DFT (r2SCAN) run on HeV8C8 (F-43m), no spin finished: density = 5.63 g/cm³, cohesion energy = 5.90 eV atom⁻¹, total DOS at the Fermi energy = 0.487 per eV per atom
DFT (r2SCAN) run on Ba3Fe10SnO20 (#12) finished: density = 4.93 g/cm³, formation energy with respect to competing phases = 8 meV/atom, cohesion energy = 5.32 eV atom⁻¹
DFT (r2SCAN) run on SnGeO4 (#14) finished: density = 6.65 g/cm³, formation energy with respect to competing phases = 35 meV/atom, cohesion energy = 4.89 eV atom⁻¹
DFT (r2SCAN) run on La2O2(O2) (#12) finished: density = 6.10 g/cm³, formation energy with respect to competing phases = -67 meV/atom, cohesion energy = 6.35 eV atom⁻¹
DFT (PBEsol) run on Sr4Bi3 (I-43d) finished: density = 6.42 g/cm³, formation energy with respect to competing phases = 21 meV/atom, total DOS at the Fermi energy = 0.82 per eV per atom
DFT (r2SCAN) run on Er2PdAl3 (#166) finished: density = 7.60 g/cm³, formation energy with respect to competing phases = 21 meV/atom, total DOS at the Fermi energy = 0.50 per eV per atom
r2SCAN+rVV10 run on HgAs2 (#164), NM calculation finished: density = 7.22 g/cm³, cohesion energy = 2.25 eV atom⁻¹
r2SCAN+rVV10 run on La3PbC (Pm-3m) finished: density = 7.44 g/cm³, formation energy with respect to competing phases = -29 meV/atom, cohesion energy = 5.28 eV atom⁻¹, total DOS at the Fermi energy = 0.49 per eV per atom
DFT (r2SCAN) run on Ti3Re2Au (P4/mmm) finished: density = 12.64 g/cm³, formation energy with respect to competing phases = -10 meV/atom, cohesion energy = 5.93 eV atom⁻¹, total DOS at the Fermi energy = 0.58 per eV per atom
DFT (r2SCAN) run on Sr3Al3Si2 (#63) finished: density = 3.09 g/cm³, formation energy with respect to competing phases = 9 meV/atom, cohesion energy = 3.62 eV atom⁻¹, total DOS at the Fermi energy = 0.31 per eV per atom
DFT (r2SCAN) run on tetragonal strontium molybdate finished: density = 4.69 g/cm³, formation energy with respect to competing phases = -256 meV/atom, cohesion energy = 5.90 eV atom⁻¹ [experimental value: density = 4.701 g/cm³ (tetragonal, 298 K)]
DFT (r2SCAN) run on LiSc2Au3 (#123) finished: density = 10.61 g/cm³, formation energy with respect to competing phases = 10 meV/atom, cohesion energy = 4.06 eV atom⁻¹, total DOS at the Fermi energy = 0.50 per eV per atom